Computed values

transition-state theory on r²SCAN+rVV10 run on amorphous HfO2 with 6.7 OH per nm², Hf(NO3)4 adsorbed on a full inhibitor layer of aniline (bound by aniline + OH* → C6H6N* + H2O; 4.2 per nm²), 1.19 nm² cell, gas at 10 Pa (remark: not checked against measurements; one patch of a glass that a learned potential made; with estimated vibrations) finished: lg θ_eq for molecular adsorption at 250 °C, with no reactions considered = -9.8